Simulation summary

1. In7P5Sb2 (space group Cm): r²SCAN a-axis length 7.452 Å, b-axis lattice constant 4.299 Å, lattice parameter c 24.87 Å